DFT results

When Co2NiFeGe8 in Immm is calculated with DFT (PBEsol) (remark: doubtful: the cell and its end members may not have kept one structure), the enthalpy of mixing ΔH_mix from the Cmmm end members FeCoGe4 and NiCoGe4 is 5.988 meV per atom.